Simulation summary

Compound & Case & Method & Remark & Result \\
\hline
amorphous SiO$_2$ on an amorphous InGaZnO$_4$ substrate & O atom (bonded to 1 Ga at 1.92 Å, 2 Zn at 2.09 to 2.12 Å and 1 In at 2.17 Å; 2.8 Å from the defect's centre; 4.4 Å into the amorphous InGaZnO4 from the interface) at an O vacancy (charge 0; 2.2 Å into the amorphous InGaZnO4 from the interface) in a stack & r2SCAN ΔSCF on HSE06 geometries & atoms' shifts narrowly missed their lab check; one small model of the interface & O 1s BE shift vs. the same atom without the defect -0.12 eV \\
A-type La$_2$O$_3$ & La-site Cu, charge -2, atom: O with 1 Cu at 1.85 Å and 3 La at 2.39 to 2.46 Å, 1.8 Å from the defect & HSE06 ΔSCF on r2SCAN geometries & such values missed their lab check & O 1s core-level shift relative to the same site in the perfect crystal 0.17 eV; O 1s BE shift referenced to the mean over O sites in the pristine host 0.31 eV \\
a-Al$_2$O$_3$ (7.2 OH/nm²) & O atom (bonded to C and Hf; O-C 1.43 Å, O-Hf 1.97 Å; one of 2 alike) of intact adsorbed Hf(OtBu)4, coverage 0.45 per nm² & r2SCAN ΔSCF on r2SCAN+rVV10 geometries & not checked against measurements; one small patch, and a learned potential made the glass; the surface is metastable, as it has a lower form; partly dissociated, with a bond stretched by over 18%; a bond of the surface opens & core-level O 1s binding-energy shift (relative to O bonded to C and Hf in gaseous Hf(OtBu)4) -0.80 eV; initial-state part of the O 1s shift (relative to O bonded to C and Hf in gaseous Hf(OtBu)4) -0.07 eV; final-state (screening) part of the O 1s shift (relative to O bonded to C and Hf in gaseous Hf(OtBu)4) -0.73 eV \\
Mo(110) surface with a 1/2 ML (2×1) oxygen overlayer in threefold sites & O atom (in ClMoO2; bonded to Mo, and to Mo of the surface) of the adsorbed product of the step MoO2Cl2 → MoO2Cl* + Cl*, coverage 0.89 per nm² & r2SCAN ΔSCF on r2SCAN+rVV10 geometries & not checked against measurements; the product may have lower forms & ΔBE(O 1s) vs. O bonded to Mo in MoO$_2$Cl$_2$(g) (adsorbate-free surface work function Φ added) -3.17 eV; O 1s BE shift, initial-state part (adsorbate-free surface WF added, reference: O bonded to Mo in gas-phase MoO$_2$Cl$_2$) -0.16 eV; O 1s BE shift due to final-state effects, referenced to O bound to Mo in MoO$_2$Cl$_2$ vapor (WF of the adsorbate-free surface added to the BE) -3.01 eV \\
amorphous Ga-Zn oxide (Ga:Zn = 2:1) & O atom (of a hydroxyl; neighbours Ga at 2.03 Å (which has 5 O), Ga at 2.04 Å (5 O), Zn at 2.11 Å (4 O); H at 0.975 Å; 0.97 Å from the defect) at an O vacancy holding two H (charge +2; as one H on metal and a hydroxyl; the missing O was bonded to 2 Ga and 1 Zn; nearest metals Zn at 1.7 Å, Ga at 1.8 Å, Ga at 3.1 Å, Ga at 3.3 Å and Ga at 3.3 Å) & LAK ΔSCF on r2SCAN geometries & a learned potential made the glass; includes a lasting rearrangement of the glass; without the cell's charged background, about 0.2 eV higher per unit of positive charge & O 1s binding energy relative to the average for oxygen in the defect-free film 2.26 eV \\
SiO2 on Si(001) (model 2) & O atom (bonded to 2 Si at 1.61 Å with an angle of 128°; 2.3 Å from the defect's centre; 0.1 Å into the amorphous SiO2 from the interface) at a regular Si-Si bond with added Cl (charge 0; spin moment 1 μB; 1.0 Å into the Si from the interface) in a stack & HSE06 ΔSCF & atoms' shifts narrowly missed their lab check; one small model of the interface; the mean of any spin-split line; the named bond stays whole, and another breaks & oxygen 1s binding energy minus its average over the interior of the amorphous SiO$_2$ lacking the defect -0.64 eV \\
SiO$_2$ film on (11$\bar{2}$0)-oriented 4H-SiC & O atom (bonded to 3 Si at 1.79 to 1.84 Å; 0.3 Å from the defect's centre; 1.0 Å into the 4H-SiC from the interface) at a C vacancy (charge +2; 0.8 Å into the 4H-SiC from the interface) in a stack & HSE06 ΔSCF & atoms' shifts narrowly missed their lab check; one small model of the interface; atoms move off their sites & O 1s BE shift vs. the same atom without the defect 2.72 eV \\